Simulation summary

## LiPrBr2 (space group P63/mmc, no. 194)
r2SCAN+rVV10 results
remark: 4f moments left out
magnetic moment: 0.00 μB/atom

## Mn3GeS4 (space group I4/mmm, no. 139)
HSE06 hybrid DFT results
computed least direct gap: 1.04 eV

## LaAu2Al2 (space group I4/mmm, no. 139)
DFT (PBEsol) results
density: 9.47 g/cm³
states at Fermi level: 0.49 per eV per atom

## Lu2(CN2)Br4 (space group C2/m, no. 12)
r2SCAN meta-GGA results
electronic permittivity: 3.40